First-principles data

[PET-OMat-S (machine-learned potential)] MnNi₆Cd [P-6m2]: volume = 12 Å³ per atom
[BEEF-vdW] W2Mo2S5Te3 [P3m1], -2.4% uniaxial strain along [11-20]: volume = 21 Å³ per atom
[MACE-MPA-0 (machine-learned potential)] ordered Sn₀.₅Ge₀.₅In₂Se₄ [R3m]: volume = 29 Å³ per atom
[r2SCAN+D3(BJ)] YPd2In3 [P6/mmm]: volume = 21 Å³ per atom